Simulation summary

formula & symmetry & system & method & result & observed \\
\hline
GaP & I4mm & - & r2SCAN & density 4.652 g/cm³; mean distance to the nearest neighbour 2.376 Å; lattice constant a 3.432 Å; lattice constant c 6.105 Å; mean distance from the Ga site to its 5 nearest neighbours 2.490 Å & GaP (F-43m): density 4.129 g/cm³ (300 K) \\
Sn$_3$TiS$_6$Se$_2$ & C2/m & - & r2SCAN & density 4.401 g/cm³; mean distance to the nearest neighbour 2.535 Å; lattice constant a 12.65 Å; lattice constant b 7.510 Å; lattice constant c 7.260 Å; β of the conventional cell 124.4 ° & - \\
Zn$_2$STe & I$\bar{4}$2d & - & r2SCAN & density 5.087 g/cm³; mean distance to the nearest neighbour 2.428 Å; lattice constant a 5.751 Å; lattice constant c 11.47 Å; mean distance from Zn to its 4 nearest neighbours 2.495 Å & - \\
Ruddlesden–Popper PbCs$_2$Cl$_2$I$_2$ & - & - & r2SCAN & density 4.254 g/cm³; mean distance to the nearest neighbour 3.221 Å; lattice constant a 5.697 Å; lattice constant c 19.19 Å; mean distance from the Pb site to its 4 nearest neighbours 2.848 Å & a = 5.638, c = 18.879 Å (K2NiF4 type, single crystal, 293 K, single-crystal XRD) \\
VCu$_3$S$_3$Se & R3m & - & HSE06 & density 4.146 g/cm³; mean distance to the nearest neighbour 2.241 Å; lattice constant a 7.868 Å; lattice constant c 9.340 Å; mean distance from the Cu site to its 4 nearest neighbours 2.335 Å & - \\
HfNbCN & I$\bar{4}$m2 & - & r2SCAN & density 10.69 g/cm³; mean distance to the nearest neighbour 2.214 Å; lattice constant a 4.509 Å; lattice constant c 9.086 Å; mean distance from the Nb site to its 6 nearest neighbours 2.263 Å & - \\
CaGe (calcium germanide) & Cmcm & - & r2SCAN & density 3.801 g/cm³; mean distance to the nearest neighbour 2.844 Å; mean distance from Ca to its 15 nearest neighbours 3.515 Å & - \\
Mg$_2$Hg$_2$S$_3$Se & Pmm2 & - & HSE06 & density 5.170 g/cm³; mean distance to the nearest neighbour 2.500 Å; lattice constant a 4.165 Å; lattice constant b 4.171 Å; lattice constant c 11.55 Å; mean distance from the Hg site to its 4 nearest neighbours 2.587 Å & - \\
Ag$_3$C$_3$N$_3$TeS$_2$ & Cm & - & HSE06 & density 3.199 g/cm³; mean distance to the nearest neighbour 1.587 Å; lattice constant a 7.760 Å; lattice constant b 13.52 Å; lattice constant c 6.417 Å; β of the conventional cell 113.7 ° & - \\
Ta$_3$AlB$_8$ (tantalum aluminum boride) & P6/mmm & - & r2SCAN & density 10.09 g/cm³; mean distance to the nearest neighbour 1.974 Å; lattice constant a 3.048 Å; lattice constant c 13.43 Å; mean distance from the Ta site to its 12 nearest neighbours 2.445 Å & - \\
Se (selenium) & I4/mmm & - & rev-vdW-DF2 & density 5.155 g/cm³; lattice constant a 3.161 Å; lattice constant c 10.19 Å & Se (phase not stated): density 4.79 g/cm³ (at STP) \\
LaTlSe$_2$ (lanthanum thallium selenide) & P6$_3$/mmc & - & r2SCAN & density 6.418 g/cm³; mean distance to the nearest neighbour 3.112 Å; lattice constant a 4.401 Å; lattice constant c 15.46 Å; mean distance from the La site to its 6 nearest neighbours 3.022 Å & - \\
NaIrS$_2$ (sodium iridium sulfide) & R$\bar{3}$m & - & r2SCAN & density 6.532 g/cm³; mean distance to the nearest neighbour 2.516 Å; lattice constant a 3.645 Å; lattice constant c 18.52 Å; mean distance from the Na site to its 6 nearest neighbours 2.852 Å & - \\
BaB2SnO6 & R-3 & - & r2SCAN & density 4.803 g/cm³; mean distance to the nearest neighbour 1.578 Å; lattice constant a 5.040 Å; lattice constant c 17.62 Å & - \\
BaLa$_2$O$_2$ (barium lanthanum oxide) & I4/mmm & - & r2SCAN & density 4.256 g/cm³; mean distance to the nearest neighbour 2.748 Å; lattice constant a 4.191 Å; lattice constant c 19.86 Å; mean distance from the La site to its 4 nearest neighbours 2.387 Å & - \\
BiBa$_4$Te$_2$I & I4/mmm & - & r2SCAN & density 5.238 g/cm³; mean distance to the nearest neighbour 3.500 Å; lattice constant a 7.103 Å; lattice constant c 14.33 Å; mean distance from the Bi site to its 6 nearest neighbours 3.505 Å & - \\
Hf$_2$TiCN$_2$ & I4mm & - & r2SCAN & density 10.91 g/cm³; mean distance to the nearest neighbour 2.182 Å; lattice constant a 3.175 Å; lattice constant c 13.43 Å; mean distance from the Hf site to its 6 nearest neighbours 2.252 Å & - \\
Cd2MgSeTe2 & Cm & - & r2SCAN & density 4.986 g/cm³; mean distance to the nearest neighbour 2.681 Å; lattice constant a 14.93 Å; lattice constant b 4.520 Å; lattice constant c 6.355 Å; β of the conventional cell 115.0 ° & - \\
ZrTi$_3$ intermetallic & Cmcm & - & r2SCAN & density 5.166 g/cm³; mean distance to the nearest neighbour 2.940 Å; lattice constant a 6.059 Å; lattice constant b 10.44 Å; lattice constant c 4.772 Å; mean distance from the Zr site to its 12 nearest neighbours 3.001 Å & - \\
Sc$_5$InYN$_7$ (scandium indium yttrium nitride) & R3m & - & r2SCAN & density 5.199 g/cm³; mean distance to the nearest neighbour 2.276 Å; lattice constant a 3.245 Å; lattice constant c 55.34 Å; mean distance from the Y site to its 6 nearest neighbours 2.372 Å & - \\
Ni2GaAl & P63/mmc & - & r2SCAN & density 7.018 g/cm³; mean distance to the nearest neighbour 2.407 Å; lattice constant a 3.965 Å; lattice constant c 7.439 Å; shortest distance from Ni to another atom 2.377 Å & - \\
Mg2CdS3 & Cc & - & HSE06 & density 3.021 g/cm³; mean distance to the nearest neighbour 2.465 Å; lattice constant a 7.021 Å; lattice constant b 12.16 Å; lattice constant c 7.026 Å; β of the conventional cell 109.5 ° & - \\
Cs$_2$PtS$_2$ (cesium platinum sulfide) & Immm & - & PBEsol & density 6.236 g/cm³; mean distance to the nearest neighbour 2.811 Å; lattice constant a 3.684 Å; lattice constant b 7.363 Å; lattice constant c 10.31 Å; mean distance from the Cs site to its 17 nearest neighbours 3.830 Å & - \\
TaNbTi intermetallic & Imma & - & PBEsol & density 10.31 g/cm³; mean distance to the nearest neighbour 2.764 Å; lattice constant a 5.176 Å; lattice constant b 5.397 Å; lattice constant c 7.420 Å; mean distance from the Ti site to its 12 nearest neighbours 2.863 Å & - \\
SrAl$_2$Te$_4$ (strontium aluminum telluride) & Cccm & - & r2SCAN & density 4.547 g/cm³; mean distance to the nearest neighbour 2.753 Å; lattice constant a 6.755 Å; lattice constant b 11.86 Å; lattice constant c 11.89 Å; mean distance from the Te site to its 2 nearest neighbours 2.636 Å & - \\
Cu$_4$Si$_2$S$_4$TeSe & Cm & - & HSE06 & density 4.518 g/cm³; mean distance to the nearest neighbour 2.233 Å; lattice constant a 6.726 Å; lattice constant b 11.21 Å; lattice constant c 6.724 Å; β of the conventional cell 110.7 ° & - \\
Zr2PtPdGe2 & P-6m2 & - & PBEsol & density 10.33 g/cm³; mean distance to the nearest neighbour 2.670 Å; lattice constant a 4.383 Å; lattice constant c 6.077 Å; mean distance from the Ge site to its 3 nearest neighbours 2.530 Å & - \\
Mg$_2$Na$_2$SbAs & P4mm & (1,1) superlattice & r2SCAN & density 3.212 g/cm³; mean distance to the nearest neighbour 2.858 Å; lattice constant a 4.519 Å; lattice constant c 7.373 Å; mean distance from Sb to its 9 nearest neighbours 3.110 Å; mean distance from As to its 9 nearest neighbours 3.038 Å & - \\
LaAlTa$_2$O$_8$ (lanthanum aluminum tantalum oxide) & P2/m & - & HSE06 & density 7.402 g/cm³; mean distance to the nearest neighbour 1.977 Å; lattice constant a 4.709 Å; lattice constant b 3.142 Å; lattice constant c 9.945 Å; β of the conventional cell 90.49 ° & - \\
In$_3$GaP$_3$Sb & Cm & - & r2SCAN & density 4.930 g/cm³; mean distance to the nearest neighbour 2.537 Å; lattice constant a 15.63 Å; lattice constant b 4.201 Å; lattice constant c 7.278 Å; β of the conventional cell 117.6 ° & - \\
PbZnSSe & P$\bar{6}$m2 & - & r2SCAN+rVV10 & density 7.182 g/cm³; mean distance to the nearest neighbour 2.756 Å; lattice constant a 3.890 Å; lattice constant c 13.54 Å; mean distance from the Zn site to its 7 nearest neighbours 2.673 Å & - \\
CaZnGe (calcium zinc germanide) & P6$_3$/mmc & - & PBEsol & density 4.702 g/cm³; mean distance to the nearest neighbour 2.692 Å; lattice constant a 4.247 Å; lattice constant c 8.051 Å; mean distance from the Ge site to its 3 nearest neighbours 2.452 Å & - \\